Computed values

Q: What does DFT-r2SCAN give for Nd4TeSe5 (space group I-4)?
A: The weighted surface energy of the Wulff shape is 0.61 J/m², the flatness of the equilibrium crystal shape is 1.12, the elongation of the Wulff shape is 1, the sphericity of the equilibrium crystal shape is 0.95 and the 5 nm particle formation energy is -1.974 eV atom⁻¹.

Task: estimate the DFT-r2SCAN result for Au₇Cd (space group I4/mmm).
Answer: average volume per atom 17.8 Å3/atom